## TlAgSn2Cl6 [P1, triclinic]
HSE06 results
computed least direct gap: 3.45 eV
computed band gap with spin-orbit coupling: 3.29 eV
computed least direct gap with spin-orbit coupling: 3.33 eV

## SmIr3B2 [P6/mmm, hexagonal]
r2SCAN results
volume: 13.6 Å³/atom

## Bi2Ge2Se5 [P-3m1, trigonal]
r2SCAN+rVV10 results
shear modulus: 26.3 GPa
Young's modulus: 64.8 GPa
Poisson ratio: 0.23
density: 6.83 g/cm³
hydrostatic bulk modulus: 38.3 GPa
universal anisotropy index: 1.1

## InTaS2 [P-6m2, hexagonal]
r2SCAN results
absorption of a small sphere in water (400 to 700 nm): 18 μm²/μm³
absorption of a small sphere in water (700 to 1350 nm): 9.4 μm²/μm³

## potassium metaarsenate (KAsO3) [P212121, orthorhombic]
r2SCAN shifted to the HSE06 gap results
refractive index at 589 nm (along a): 1.58
refractive index at 589 nm (along b): 1.65
refractive index at 589 nm (along c): 1.61

## Ca4RhAg3 [R-3m, rhombohedral]
r2SCAN results
volume: 23.6 Å³/atom

## CaZnOSe [Pnma, orthorhombic]
r2SCAN results
nearest neighbours (Zn–O): 1.92 Å
nearest neighbours (Ca–O): 2.28 Å
nearest neighbours (Zn–Se): 2.49 Å

## Ag3Au5 [Cmmm]
r2SCAN results
resistivity times mean free path along worst axis: 11.0 ×10⁻¹⁶ Ω m²

## YAsSe [Pnma, orthorhombic]
r2SCAN results
states at the Fermi level: 0.005 per eV per atom

## CaAg2In4 [Pnma]
r2SCAN results
plasma frequency: 3.99 eV
rms Fermi velocity: 6.61 ×10⁵ m/s
resistivity times mean free path: 21.9 ×10⁻¹⁶ Ω m²
lowest plasma frequency: 2.88 eV
highest plasma frequency: 5.11 eV
resistivity times mean free path along best axis: 13.7 ×10⁻¹⁶ Ω m²

## C14H14Br2O2Se [P-1, triclinic]
r2SCAN+rVV10 results
electrons per atom (filled shells, C 2p): 2.8
band centre from the valence band top (filled shells, C 2p): -4.87 eV
electrons per atom (filled shells, H 1s): 0.7
band centre from the valence band top (filled shells, H 1s): -5.56 eV
electrons per atom (filled shells, O 2p): 4.2
band centre from the valence band top (filled shells, O 2p): -4.38 eV

## YTi3 [P63/mmc, hexagonal]
r2SCAN results
states at the Fermi level per eV per atom of its element (Y 4d): 0.46
states at the Fermi level per eV per atom of its element (Ti 3d): 0.92

## YNiRuGa2 [I-4m2, tetragonal], Ru-99 Mossbauer data
r2SCAN results
isomer shift against Ru metal (Ru): -0.34 mm/s
quadrupole coupling (Ru): 0.10 mm/s
field gradient Vzz (Ru): 1.29 ×10²¹ V/m²
field gradient's asymmetry (Ru): 0.00

## C20H16Cl6N4O4 [P-1, triclinic]
r2SCAN+rVV10 results
energy of formation: -0.19 eV/atom

## Sc8C3ON3 [R-3m, rhombohedral]
r2SCAN results
volume: 12.7 Å³/atom

## ThRhSi3 [I4mm]
r2SCAN results
nearest neighbours (Rh–Si): 2.37 Å
nearest neighbours (Th–Si): 3.12 Å